We ran r2SCAN on Ta4ReAu2 (I4/mmm) and found that its volume per atom is 17.2 Å3/atom.
When nickel chromium oxide (NiCr2O7) (No. 63) is calculated with r2SCAN+U+rVV10, the volume per atom is 14.8 Å3/atom.
When AgAl(NH3)F4 (No. 4) is calculated with r2SCAN+rVV10, the volume per atom is 9.6 Å3/atom.
We ran r2SCAN on strontium aluminum nitride (Sr3Al2N4) (No. 52) and found that its volume per atom is 15.7 Å3/atom.
When the Li-Sc-Co-Sn compound LiScCo2Sn2 (No. 164) is calculated with r2SCAN, the volume per atom is 17.4 Å3/atom.
When the Ti-Mo-Co-Ni compound Ti2MoCo6Ni3 (No. 160) is calculated with r2SCAN, the volume per atom is 11.4 Å3/atom.
We ran r2SCAN+rVV10 on thallium chromium selenide (Tl3CrSe3) (No. 11) and found that its volume per atom is 26.5 Å3/atom.
We ran r2SCAN+D4 on Al3SbTe3 (No. 25) and found that its volume per atom is 31.3 Å3/atom.
When zirconium ruthenium antimonide (Zr5RuSb3) (No. 193) is calculated with r2SCAN, the volume per atom is 21.4 Å3/atom.
We ran r2SCAN on magnesium palladium boride (Mg2Pd6B) (No. 186) and found that its volume per atom is 14.6 Å3/atom.
When the Ni-Pt-Ga compound Ni2PtGa (No. 123) is calculated with PBEsol, the volume per atom is 12.3 Å3/atom.
When lithium magnesium arsenide (Li4MgAs2) (No. 166) is calculated with HSE06+D3, the volume per atom is 14.8 Å3/atom.
When nickel zinc arsenide (Ni6Zn5As2) (No. 166) is calculated with r2SCAN, the volume per atom is 12.7 Å3/atom.
When yttrium aluminum oxide (Y6Al3O) (No. 36) is calculated with r2SCAN+rVV10, the volume per atom is 25.4 Å3/atom.
When NaAgMgSiO4 (No. 7) is calculated with r2SCAN+rVV10, the volume per atom is 12.6 Å3/atom.
When lithium tantalum oxide (LiTa5O13) (No. 26) is calculated with r2SCAN, the volume per atom is 11.7 Å3/atom.